When tricarbonyl(1,3-cyclohexadiene)ruthenium adsorbed on a full inhibitor layer of acetic acid (bound by AcOH + OH* → C2H3O2* + H2O; 3.4 per nm²) on amorphous SiO₂ with 4.1 OH per 100 Å² of surface (1.45 nm² cell) is calculated with optB88-vdW//r2SCAN+rVV10 (remark: not checked against measurements; one patch of a glass that a learned potential made; the slab has a lower form), the energy of molecular adsorption, with negative values meaning bound is -0.94 eV.
When a C atom (bonded to 3 H and N; C-N 1.47 Å; one of 5 alike) of intact adsorbed ZrCp(NMe2)3 on amorphous InGaZnO4 with 6.9 OH per nm² (coverage 0.86 per nm²) is calculated with PBEsol ΔSCF on r2SCAN+rVV10 geometries (remark: not checked against measurements; one small patch, and a learned potential made the glass; the surface is metastable, as it has a lower form; at best metastable, as a reacted form is lower), the C 1s binding energy shift with respect to C bound to 3 H and one N in gas-phase CpZr(NMe2)3 is -0.50 eV.
When O at the asymmetric 77° grain boundary (9 -5 -4 -3)/(-3 8 -5 -7) in hcp Ru (lowest arrangement found, 4.35 solute atoms per nm²) is calculated with RPBE (remark: not checked against measurements), the average segregation energy per solute atom, referenced to the solute's most stable site in bulk Ru (negative = bound) is -2.29 eV.
We ran B2GP-PLYP-D3(BJ)//ωB97X-D3(BJ) on gaseous Co(acac) (name: (acetylacetonato)cobalt) (remark: not checked against measurements; not a one-electron transition, so may not be a spectrum's first strong band) and found that its vertical electron detachment energy of the anion is 0.22 eV.
We ran PBEsol (partly with r2SCAN force constants) + T-matrix and Boltzmann transport on a Mg substitutional in Si (silicon) (charge -2, no free-carrier scattering, 1e20 defects/cm³) (remark: the same calculation in r2SCAN missed its lab check on dopants that give free carriers) and found that its LTC at 300 K with the defect modelled solely by its mass difference ΔM is 130 W m⁻¹ K⁻¹ and its lattice thermal conductivity at 300 K with defect scattering from force-constant changes only is 69.0 W m⁻¹ K⁻¹.
We ran rev-vdW-DF2 on the band of the O-H stretch of hydrogen-bonded OH bonded to two Hf (the lower in wavenumber of 2 such; one mode per cell) on HfO₂ (amorphous, surface OH: 6.7 nm⁻²) (1.2 nm² cell) (remark: not checked against measurements; one small patch, and a learned potential made the glass) and found that its integrated IR absorption intensity per cell, polarised along the surface normal is 230 km/mol.
When pseudomorphic Nb on Ag(100) is calculated with rev-vdW-DF2 (remark: the same calculation in r2SCAN+rVV10 missed its lab check on wetting; the program warned about an electronic state), the first-layer binding energy per atom with respect to isolated gas-phase atoms (positive if bound) is 5.96 eV.
We ran r2SCAN+rVV10 on rev-vdW-DF2 geometries on an ordered monolayer of the phosphonic acid C11H25O4P (R-PO(OH)2 → RPO3H* + ½ H2, R = 11-hydroxyundecyl) on adsorbate-free Mo(110) surface (4.77 molecules per nm², 1 per cell) (remark: this kind of calculation missed its lab check; such changes were mostly too negative) and found that its work function change upon coating is -2.41 eV.